{"formula": "MoTe₄Ti₄", "sg": "I4/m", "case": "(130) surface", "xc": "PBEsol", "work function [eV]": 3.7}
{"formula": "Ba₇O₂Sn₃", "sg": "Cmmm", "case": "(110) surface", "xc": "r2SCAN", "E_surf [J m⁻²]": 0.4}
{"formula": "Cs₂Mo₃O₁₀", "sg": "C2/c", "xc": "r2SCAN", "compression modulus [GPa]": 21}
{"formula": "Cu2HgSnSe2S2", "sg": "C2", "xc": "r2SCAN, with independent particles", "k (film, λ = 365 nm)": 0.97, "real part of the film's complex refractive index at 365 nm": 3.02}
{"formula": "N₄Sc₄Ti", "sg": "I4/m", "xc": "r2SCAN+DMFT at 600 K with no U on the anions, paramagnetic, from the conductivity under 0.5 eV", "DMFT plasma frequency from the optical conductivity below 0.5 eV [eV]": 3.65}
{"formula": "AgInTe₄Zn₂", "sg": "I4̄2m", "xc": "r2SCAN+rVV10", "net magnetization [μB/atom]": 0.0}
{"formula": "Sc₂SeSi", "sg": "Cmcm", "xc": "r2SCAN", "phonon-limited resistivity at room temperature along the most conductive direction (r2SCAN, with any spin-orbit correction) [μΩ cm]": 21.33}
{"formula": "O₃V₂", "sg": "C2/c", "xc": "derived from Berry phases for the Born charges (r2SCAN+U)", "maximum principal-axis Born charge Z* for V [e]": 4.06}
{"formula": "GaLaTe₂", "sg": "Cmcm", "xc": "r2SCAN+rVV10", "atomic volume [Å^3/atom]": 33}
{"formula": "Al₄CaO₇", "sg": "C2/c", "xc": "r2SCAN0", "calculated direct gap Eg^dir [eV]": 7.02, "ρ_calc [g/cm³]": 2.94, "decomposition energy (negative if stable) [meV atom⁻¹]": 10, "lab value": "density 2.92 g/cm³ (monoclinic)"}
{"formula": "rock-salt CaTe", "xc": "r2SCAN's bands fitted to HSE06's (with spin-orbit coupling)", "band gap used in the calculation (HSE06 with spin-orbit coupling) [eV]": 1.98}
{"formula": "Ag₂Mg", "sg": "Cmcm", "xc": "phonons alone in r2SCAN, at 300 K", "electron λ_mfp (300 K, r2SCAN, any SOC correction applied) [nm]": 24.0, "phonon-limited electrical resistivity at room temperature (r2SCAN, including any spin-orbit correction) [μΩ cm]": 4.19}